- Au2CuSn3 [R-3c, No. 167]: PET-OMAD-S (machine-learned potential) polycrystalline shear modulus in the Voigt-Reuss-Hill approximation 24.98 GPa, isotropic Young's modulus in the Voigt–Reuss–Hill (VRH) scheme 68.28 GPa, stiffness matrix element C11 111.4 GPa, stiffness matrix element C12 77.56 GPa, stiffness matrix element C13 60.02 GPa, stiffness matrix element C33 153.2 GPa
- Ag4Cu3Al [Pmm2, No. 25]: PET-OMAD-S (machine-learned potential) polycrystalline shear modulus in the Voigt-Reuss-Hill approximation 33.02 GPa, isotropic Young's modulus in the Voigt–Reuss–Hill (VRH) scheme 91.03 GPa, polycrystalline Poisson's ratio ν (Hill average) 0.379
- MgZnSnGeO6 [R3, No. 146]: DFT-PBEsol polycrystalline shear modulus in the Voigt-Reuss-Hill approximation 64.74 GPa, isotropic Young's modulus in the Voigt–Reuss–Hill (VRH) scheme 170.6 GPa, stiffness matrix element C11 308.7 GPa, stiffness matrix element C12 137.7 GPa, stiffness matrix element C13 79.85 GPa, stiffness matrix element C33 224.7 GPa
- InAlO3 [R-3c, No. 167]: MACE-MPA-0 (machine-learned potential) polycrystalline shear modulus in the Voigt-Reuss-Hill approximation 49.70 GPa, isotropic Young's modulus in the Voigt–Reuss–Hill (VRH) scheme 136.2 GPa, stiffness matrix element C11 288.1 GPa, stiffness matrix element C12 233.4 GPa, stiffness matrix element C13 80.19 GPa, stiffness matrix element C33 262.4 GPa
- Cs3KP2O6F2 [Pmn2_1, No. 31]: SevenNet-0 (machine-learned potential) polycrystalline shear modulus in the Voigt-Reuss-Hill approximation 9.58 GPa, isotropic Young's modulus in the Voigt–Reuss–Hill (VRH) scheme 24.99 GPa, highest phonon frequency at q = 0 for the cell used in the calculation 1116 cm^-1, energy relative to the composition-weighted average of K2PO3F and Cs2PO3F in their Pnma forms 5.041 meV/atom, polycrystalline Poisson's ratio ν (Hill average) 0.304, speed of sound (longitudinal, polycrystalline) 3.067 km/s
- SnSi2Ge3 [P3m1]: DFT-PBEsol polycrystalline shear modulus in the Voigt-Reuss-Hill approximation 43.00 GPa, isotropic Young's modulus in the Voigt–Reuss–Hill (VRH) scheme 106.5 GPa, stiffness matrix element C11 127.4 GPa, stiffness matrix element C12 39.89 GPa, stiffness matrix element C13 32.28 GPa, stiffness matrix element C33 145.3 GPa
- HfWCo [Fmmm, No. 69]: MACE-MPA-0 (machine-learned potential) polycrystalline shear modulus in the Voigt-Reuss-Hill approximation 43.82 GPa, isotropic Young's modulus in the Voigt–Reuss–Hill (VRH) scheme 121.1 GPa
- Cd4Te2SeS [P-42m, No. 111]: SevenNet-l3i5 (machine-learned potential) polycrystalline shear modulus in the Voigt-Reuss-Hill approximation 12.76 GPa, isotropic Young's modulus in the Voigt–Reuss–Hill (VRH) scheme 34.57 GPa, highest phonon frequency at q = 0 for the cell used in the calculation 227.9 cm^-1, energy relative to the composition-weighted average of Cd4Se3S and Cd4Te3S in their P-43m forms 7.176 meV/atom, polycrystalline Poisson's ratio ν (Hill average) 0.354, speed of sound (longitudinal, polycrystalline) 3.269 km/s
- W2GeSi3 [Amm2]: PET-OMat-S (machine-learned potential) polycrystalline shear modulus in the Voigt-Reuss-Hill approximation 147.6 GPa, isotropic Young's modulus in the Voigt–Reuss–Hill (VRH) scheme 356.5 GPa